DFT results

## F6 Li1 Nb1 (space group No. 148)
r2SCAN results
energy of formation: -3.38 eV per atom

## TiP (space group Fm-3m)
r2SCAN results
energy of formation: -1.22 eV per atom
measured: TiP (hexagonal, P63/mmc): formation enthalpy = -283 kJ/mol (298 K)